Simulation summary

PBE0-D3(BJ)/SMD//B3LYP-D4 run on Si–H bond oxidation in Si(OH)3-H by aqueous ClO⁻, 3 further explicit waters, etchant at 1 mol/L, multistep oxidation (remark: this method missed its lab check; the change with temperature is unreliable; only the oxidant's O transfer was searched, and its Cl transfer may be much faster) finished: log10 of the pseudo-first-order Eyring rate constant per bond in s⁻¹ at 80 °C and 1 mol/L etchant = 2.7